* AgLiZnTe2 [P3m1]: SevenNet-l3i5 (machine-learned potential) (remark: doubtful: the cell is unstable against strain in DFT) second-order elastic constant C11 41.73 GPa, second-order elastic constant C12 37.28 GPa, second-order elastic constant C13 16.11 GPa, second-order elastic constant C33 43.89 GPa, second-order elastic constant C44 -12.57 GPa
* Hf₆NiGe₂ [#189], -0.5% [0001] uniaxial strain: r²SCAN mean transverse strain ε_trans 0.170 %